Relaxed structures from a DFT study of NH3 adsorbed on Al/Ru-terminated RuAl(110)

They can include metastable forms and reference structures, such as a clean host or a free molecule. Learned potentials proposed many of the starting structures, and made any amorphous part.

A slab (Al32H3NRu32), relaxed in rev-vdW-DF2 with the first 32 atoms held:
68
Lattice="10.3674 0 0 -3.4558 9.7744 0 0 0 22.5" pbc="T T F"
Ru 0.864 1.222 6
Al 3.456 1.222 6
Ru 6.048 1.222 6
Al 8.639 1.222 6
Al 0 3.665 6
Ru 2.592 3.665 6
Al 5.184 3.665 6
Ru 7.776 3.665 6
Ru -0.864 6.109 6
Al 1.728 6.109 6
Ru 4.32 6.109 6
Al 6.912 6.109 6
Al -1.728 8.553 6
Ru 0.864 8.553 6
Al 3.456 8.553 6
Ru 6.048 8.553 6
Al 0 0 8.116
Ru 2.592 0 8.116
Al 5.184 0 8.116
Ru 7.776 0 8.116
Ru -0.864 2.444 8.116
Al 1.728 2.444 8.116
Ru 4.32 2.444 8.116
Al 6.912 2.444 8.116
Al -1.728 4.887 8.116
Ru 0.864 4.887 8.116
Al 3.456 4.887 8.116
Ru 6.048 4.887 8.116
Ru -2.592 7.331 8.116
Al 0 7.331 8.116
Ru 2.592 7.331 8.116
Al 5.184 7.331 8.116
Ru 0.85 1.227 10.209
Al 3.446 1.211 10.212
Ru 6.039 1.228 10.207
Al 8.629 1.204 10.206
Al 0.017 3.686 10.242
Ru 2.594 3.664 10.211
Al 5.191 3.678 10.212
Ru 7.788 3.651 10.209
Ru -0.863 6.108 10.211
Al 1.714 6.087 10.239
Ru 4.311 6.121 10.208
Al 6.909 6.094 10.212
Ru 0.882 8.546 10.208
Ru 6.06 8.544 10.208
Al -1.715 8.561 10.212
Al 3.469 8.567 10.208
Ru 2.593 0.001 12.317
Al 5.181 0.009 12.336
Al 1.719 2.443 12.319
Ru 4.314 2.446 12.287
Al 6.899 2.444 12.336
Ru 9.48 2.411 12.284
Al -1.722 4.879 12.318
Al 3.46 4.894 12.315
Ru 6.051 4.886 12.317
Ru -2.587 7.326 12.288
Al 0.005 7.333 12.314
Al 5.195 7.328 12.336
Ru 2.611 7.358 12.286
Al -3.448 9.763 12.336
Ru 4.321 9.773 12.319
Ru 0.867 4.888 12.449
N 0.864 4.864 14.688
H 0.136 4.232 15.031
H 1.761 4.537 15.053
H 0.69 5.796 15.072

A slab (Al32H3NRu32), relaxed in rev-vdW-DF2 with the first 32 atoms held:
68
Lattice="10.3674 0 0 -3.4558 9.7744 0 0 0 22.5" pbc="T T F"
Ru 0.864 1.222 6
Al 3.456 1.222 6
Ru 6.048 1.222 6
Al 8.639 1.222 6
Al 0 3.665 6
Ru 2.592 3.665 6
Al 5.184 3.665 6
Ru 7.776 3.665 6
Ru -0.864 6.109 6
Al 1.728 6.109 6
Ru 4.32 6.109 6
Al 6.912 6.109 6
Al -1.728 8.553 6
Ru 0.864 8.553 6
Al 3.456 8.553 6
Ru 6.048 8.553 6
Al 0 0 8.116
Ru 2.592 0 8.116
Al 5.184 0 8.116
Ru 7.776 0 8.116
Ru -0.864 2.444 8.116
Al 1.728 2.444 8.116
Ru 4.32 2.444 8.116
Al 6.912 2.444 8.116
Al -1.728 4.887 8.116
Ru 0.864 4.887 8.116
Al 3.456 4.887 8.116
Ru 6.048 4.887 8.116
Ru -2.592 7.331 8.116
Al 0 7.331 8.116
Ru 2.592 7.331 8.116
Al 5.184 7.331 8.116
Ru 0.873 1.235 10.248
Al 3.457 1.222 10.196
Ru 6.049 1.222 10.206
Al 8.638 1.213 10.202
Al -0.001 3.667 10.196
Ru 2.583 3.654 10.246
Al 5.185 3.674 10.203
Ru 7.774 3.665 10.206
Ru -0.864 6.11 10.206
Al 1.735 6.113 10.203
Ru 4.321 6.111 10.209
Al 6.912 6.108 10.217
Al -1.736 8.548 10.202
Ru 0.864 8.551 10.206
Al 3.455 8.553 10.217
Ru 6.046 8.55 10.208
Ru 7.779 0.002 12.31
Ru 4.336 2.437 12.274
Al 6.91 2.444 12.34
Ru 9.483 2.452 12.274
Ru 0.852 4.9 12.275
Al 3.459 4.892 12.33
Ru 6.045 4.886 12.312
Al 8.632 4.894 12.335
Ru -2.591 7.335 12.311
Al 0 7.329 12.34
Ru 2.591 7.328 12.311
Al 5.184 7.331 12.338
Ru -0.849 9.758 12.273
Al 1.736 9.769 12.335
Al 6.907 9.769 12.328
Al 1.728 2.442 12.522
N 1.699 2.396 14.661
H 1.901 1.448 15.004
H 0.771 2.674 15.008
H 2.396 3.037 15.061
